Simulation summary

| compound | space group | theory | shear modulus [GPa] | Young's modulus [GPa] | measured |
|---|---|---|---|---|---|
| Fe<sub>6</sub>Si<sub>2</sub>B | P-62m | r2SCAN meta-GGA | 105 | 270 | - |
| NiAuBi<sub>2</sub> | P-3m1 | r2SCAN+rVV10 | 28 | 76 | - |
| Cu<sub>2</sub>InAlTe<sub>4</sub> | I-4 | r2SCAN meta-GGA | 24 | 63 | - |
| CdClF | P4/nmm | r2SCAN+D4 | 16 | 42 | - |
| SnGe<sub>3</sub> | P-4m2 | r2SCAN meta-GGA | 43 | 104 | - |
| Ba<sub>2</sub>MnSe<sub>3</sub> | Pnma | r2SCAN+rVV10 | 24 | 60 | - |
| HfNi4As2 | P42/mnm | r2SCAN meta-GGA | 65 | 175 | - |
| Gd2Sn2O7 | Fd-3m | r2SCAN meta-GGA | 99 | 251 | - |
| ZrMn<sub>6</sub>Sn<sub>6</sub> | P6/mmm | r2SCAN meta-GGA | 54 | 128 | - |
| BaCrF<sub>7</sub> | P2<sub>1</sub>/c | r2SCAN meta-GGA | 6 | 16 | - |
| CdSc<sub>2</sub>Se<sub>4</sub> | Fd-3m | r2SCAN meta-GGA | 22 | 59 | - |
| Pr<sub>3</sub>SnTe<sub>2</sub> | C2/c | r2SCAN+rVV10 | 33 | 84 | - |
| Sr<sub>3</sub>Ta<sub>2</sub>O<sub>8</sub> | C2/c | r2SCAN meta-GGA | 39 | 103 | - |
| NdFeGe<sub>2</sub> | P2<sub>1</sub>/m | DFT-LDA | 66 | 167 | - |
| B2 NiSi | Pm-3m | r2SCAN meta-GGA | 28 | 79 | NiSi (Pnma): Young's modulus = 132 GPa (average for polycrystalline thin film) |
| Mg<sub>2</sub>Zn<sub>3</sub>Al | R-3m | r2SCAN meta-GGA | 28 | 74 | - |